Calculated properties

H-passivated Si(110) with a single H bonded to every outermost Si atom, reaction SiH4 → SiH3* + H* (opening one of the surface's Si-Si bonds), at a gas pressure of 10 Pa, in a 1.25 nm² simulation cell by transition-state theory on optB88-vdW//r²SCAN+rVV10 (remark: r2SCAN+rVV10 missed its lab check on sticking probabilities; the product can fall back, so it assumes a further step that takes 1 s; with estimated vibrations) => log10 of the net turnover frequency in s⁻¹ at 150 °C, neglecting competing reactions -26.7, log10 of the net turnover frequency in s⁻¹ at 250 °C, neglecting competing reactions -21.3, log10 of the net turnover frequency in s⁻¹ at 350 °C, neglecting competing reactions -19.0, log10 of the net turnover frequency in s⁻¹ at 450 °C, neglecting competing reactions -18.0
methylated a-SiO2 slab modeling SiOCH, bearing 2.8 Si-CH3 groups and 1.4 OH groups per nm², reaction [C3H8Si]H* + RuO4 → [C3H8Si]ORuO2(OH)* at a full inhibitor layer of (dimethylamino)trimethylsilane (bound by SiMe3(NMe2) + H* → SiC3H9* + C2H7N; 0.7 per nm²), in-plane cell area 1.45 nm² by HSE06-D3(BJ)//r²SCAN+rVV10 (remark: not checked against measurements; one patch of a glass that a learned potential made; the slab may have a lower form) => energy change of reaction from isolated reactants to adsorbed products -1.63 eV
SiHCl2(a) → SiHCl(a) + Cl(a) on the Ru(0001) facet by rev-vdW-DF2 (remark: the barrier may be far too high, as the path may not begin at the reactant's lowest pose) => transition-state Cl–Si bond length for the bond being broken 2.37 Å, magnitude of the imaginary frequency at the transition state in the rigid-slab approximation 81 1/cm, total net Bader charge of the adsorbed species in the TS geometry -0.12 e, E_ZPE(TS) − E_ZPE(IS) 0.03 eV
gas-phase dissociative electron attachment e⁻ + Ni(MeCp)(allyl) → Ni(allyl) + MeCp⁻ by PBE0-D3(BJ)//ωB97X-D3(BJ) (remark: not checked against measurements) => minimum energy thermochemically required for the reaction at 0 K 2.13 eV
amorphous In-Ga-Zn oxide (In:Ga:Zn = 10:1:1), O atom (bonded to 4 In; 2.99 Å from the defect) at an O vacancy (charge +2; the missing O was bonded to 3 In and 1 Zn; nearest metals In at 2.5 Å, In at 2.5 Å, In at 2.6 Å, Zn at 2.7 Å and In at 3.3 Å) by DFT-r2SCAN (remark: such values missed their lab check; a learned potential made the glass) => C_Q(¹⁷O) 1.95 MHz, electric field gradient asymmetry parameter 0.58
MeNH2 adsorbed on bare W(110), molecular adsorbate, areal density 0.88 nm⁻² by RPBE => shortest bond from adsorbate N to surface W 2.34 Å
amorphous In-Zn oxide (In:Zn = 2:1), O atom (bonded to 3 In and 1 Zn at 2.02 to 2.24 Å), defect-free, quenched sample 1 by LAK on r²SCAN geometries (remark: such values missed their lab check; a learned potential made the glass) => C_Q(¹⁷O) -1.89 MHz
P42/nmc tetragonal ZrO2 containing 3.12% carbon on the metal sites, fully relaxed Zr31CO64 supercell, one special quasi-random structure by DFT (LDA) (remark: not checked against measurements) => shortest edge length of the pseudo-cubic unit cell 5.036 Å, second-longest pseudocubic lattice parameter 5.037 Å, long-axis lattice parameter of the pseudocubic cell 5.099 Å
polar orthorhombic (Pca21) Hf0.5Zr0.5O2 with Ca on 3.12% of the cation sites and compensating vacancies on 1.56% of the O sites, stress-free, one quasi-random Zr16Hf15CaO63 cell, uniform polarization reversal through the tetragonal structure by HSE06 on r²SCAN+rVV10 geometries => calculated band gap (at the transition state) 5.49 eV
near-interface O vacancy in a-SiO2/β-Ga2O3(-201), 1.0 Å into the β-Ga2O3 from interface 1, total charge +1, reaction: H in the O vacancy → the vacancy + H on a nearby anion by HSE06 + transition-state theory with a kT/h prefactor (remark: one path at one site in one model; not checked against measurements) => log10 kf (kf in s⁻¹, ZPE-corrected) at 125 °C -8.1, log10 kf (kf in s⁻¹, ZPE-corrected) at 400 °C 0.7, log10 of the reverse-reaction rate per second with zero-point vibrational energy correction, 125 °C -17.0, log10 of the reverse-reaction rate per second with zero-point vibrational energy correction, 400 °C -4.5
bare (-111) surface of monoclinic HfO2, Cl atom (bonded to Hf of the surface) of the adsorbed product of the step HfCl3* → HfCl2* + Cl* (earlier: HfCl4 dissociates at its bond to Cl), coverage 0.76 × 10¹⁴ cm⁻² by HSE06 ΔSCF on r²SCAN+rVV10 geometries (remark: its lab check passed, but had no case like this; the product may have lower forms) => chlorine 2p3/2 ionisation energy referred to the adsorbate-free surface's vacuum level after calibration against a single measured line 202.71 eV
a-SiOCN (11 at.% H, Si40O40N18C10H14 supercell), reaction Si-O + H2 → Si-H + H-O of one molecule with one Si-O bond, at one 1.66 Å bond picked for a low product, with the attacked Si bonded to 2 O, 1 N and 1 C, and the leaving O to 2 Si at an angle of 172° to the bond by PBE0-D3(BJ) on r²SCAN+rVV10 geometries (remark: the same calculation in r2SCAN+rVV10 missed its lab check on reaction energies; the glass is a bond-switching model) => energy of reaction from the separated gas molecule and glass, negative when energetically favored -0.18 eV
vacant O site near the amorphous HfO2/monolayer WSe2 interface, layer: amorphous HfO2, distance from interface 2: 5.0 Å, bonded atoms: 3 Hf by TASK (remark: one site in one model; shallow levels aren't counted; the defect moves or rebonds away from this site; a lower structure may be missing) => stable charge state across the band gap of monolayer WSe2 2 e
one absorbed water molecule (undissociated or split into a hydroxyl pair) in amorphous InGaZnO4 prepared at a cooling rate of 270 K/ps, at a site beside a void where it rests at charge 0 as two hydroxyls, with O bonded to Ga at 2.04 Å, In at 2.15 Å, In at 2.27 Å, and O bonded to Zn at 2.00 Å, In at 2.22 Å, In at 2.35 Å, Fermi level at the conduction band minimum, against water vapour by DFT-r2SCAN (remark: a learned potential made the glass; not checked against measurements, and a related check on crystals missed; without dispersion; one site in one model) => energy required to form the defect in charge state 0 -1.59 eV
amorphous oxide of In and Ga in the atomic ratio 3:1, O atom (bonded to 4 In; 2.44 Å from the defect) at interstitial H (charge -1; as a hydroxyl; nearest metals In at 2.6 Å, Ga at 2.6 Å, In at 2.8 Å, In at 2.8 Å and In at 3.1 Å) by HSE06 on r²SCAN geometries (remark: such values missed their lab check; a learned potential made the glass; it may ionize in a larger cell; metals trap two of the electrons, and in HSE06 such forms are almost never as stable as charge +1; includes a lasting rearrangement of the glass) => C_Q(¹⁷O) 2.83 MHz
Zr(N(CH3)2)Cp adsorbed on Si-terminated ZrSi2(021) (axes c < a < b) by optB88-vdW//rev-vdW-DF2 (remark: the same calculation in rev-vdW-DF2 missed its lab check) => formation energy ΔEf with respect to solid zirconium and gaseous CH4, NH3 and H2 3.83 eV
Ru adatom on Mo(100) by DFT-PBEsol (remark: a lower site may have been missed) => nearest Mo neighbor distance at the minimum-energy binding site 2.53 Å, vertical distance above the outermost atom of the clean surface, at the minimum-energy site 1.31 Å, Bader charge at the preferred adsorption site -0.73 e, adatom spin moment magnitude (Hirshfeld) at the preferred adsorption site 0.00 μB
bare Cu(111) vs. methylated amorphous SiO2 standing in for SiOCH, σ(Si-CH3) = 2.8 nm⁻², σ(OH) = 1.4 nm⁻², initial uptake of tricarbonyl(2,3-dimethylbutadiene)ruthenium after the inhibitor acetylacetone (enol) (100 Pa; a full layer wherever it stays), precursor pressure at the surface 10 Pa by transition-state theory on r²SCAN+rVV10 (no better than guessing on published processes) (remark: this method missed its lab check on sticking probabilities; first steps on ideal surfaces, not a film's selectivity; one patch of a glass that a learned potential made; the limits are for a further step that takes 1 s or no time; the slab may have a lower form; this approach missed its lab check on selectivity; uptake on Cu(111) may be too high; uptake on SiOCH may be too low) => lower bound on log10 of the ratio of uptake rates, Cu(111) to SiOCH, at 150 °C -9.8, lower bound on log10 of the ratio of uptake rates, Cu(111) to SiOCH, at 250 °C -10.6, lower bound on log10 of the ratio of uptake rates, Cu(111) to SiOCH, at 350 °C -9.4, upper limit of log10 of the uptake rate on Cu(111) over that on SiOCH at 150 °C 1.6, upper limit of log10 of the uptake rate on Cu(111) over that on SiOCH at 250 °C 2.7, upper limit of log10 of the uptake rate on Cu(111) over that on SiOCH at 350 °C 3.4
Si30C10O55H30 supercell representing OSG (SiCOH) with 1 terminal methyl per 3 Si, one Cl2 molecule, bottleneck of one cell, d(center–nearest atom) = 0.96 Å in the unperturbed host, guest–host d_min = 2.58 Å for Cl···H by PBE0-D3(BJ) on r²SCAN+rVV10 geometries (remark: not checked against measurements; the glass is a bond-switching model; a lower path may be missing) => permeation energy barrier ΔE_perm (top of the easiest pathway through the glass, with the free gas as zero) 0.46 eV, energy barrier for diffusion along the easiest path through the glass (highest point minus lowest-energy site) 1.03 eV
bare Cu(111), reaction Ru(EtCp)2 → Ru(EtCp)* + EtCp* (Ru(EtCp)2 = bis(ethylcyclopentadienyl)ruthenium) at a full inhibitor layer of butylamine (bound by BuNH2 → C4H10N* + ½ H2; 6.1 per nm²), 1.48 nm² cell by r²SCAN+rVV10 (remark: not checked against measurements; a surface atom is drawn up, over an unknown barrier; from a constrained structure, not a true saddle; its electronic state is in doubt) => transition-state level, with the zero of energy at the separated reactants 4.27 eV, ETS − EIS, with the adsorbed state as initial state (IS) 4.69 eV, ETS(inhibited) − ETS(uninhibited), each at its best site 4.41 eV
V3B4 (No. 71), orientation-averaged, single crystal, diffuse surface scattering (p = 0) by r²SCAN + a Boltzmann size-effect model (remark: not checked against measurements; its bulk resistivity comes from a calculation that missed its lab check) => electrical resistivity at T = 295 K for a square cross-section interconnect line with 5 nm width 28.5 uOhm cm, electrical resistivity at T = 295 K for a square cross-section interconnect line with 10 nm width 19.1 uOhm cm, electrical resistivity at T = 295 K for a square cross-section interconnect line with 20 nm width 14.4 uOhm cm, electrical resistivity at T = 295 K for a square cross-section interconnect line with 50 nm width 11.7 uOhm cm
WF6 adsorbed on amorphous Si3N4 with 4.3 NH2 and 4.3 NH per nm², coverage 0.86 per nm², intact by rev-vdW-DF2//r²SCAN+rVV10 (remark: not checked against measurements; partly dissociated, with a bond stretched by over 18%; one small patch, and a learned potential made the glass; the surface is metastable, as it has a lower form) => E_ads (negative for stable adsorption) -1.05 eV
gaseous AlMe(OH)2, name: dihydroxo(methyl)aluminium by PBE0-D3(BJ)//ωB97X-D3(BJ) (remark: not checked against measurements) => vertical IP 10.67 eV, AIE 9.64 eV
H at an interstitial site in amorphous In-Ga oxide (In:Ga = 1:1 at. ratio), structure 6, 180 atoms per cell by HSE06 (relaxed in HSE06) (remark: a learned potential made the glass; the activation energy is too high, to judge by measurements) => macroscopic migration barrier, highest saddle on the easiest long-range path minus deepest-site energy, q = +1 1.49 eV